| Crystal | Space group | Method | Computed band gap [eV] |
|---|---|---|---|
| Pt2CuIn | Cmmm | optB86b-vdW | 0.00 |
| SrAlN | P4/nmm | HSE | 0.00 |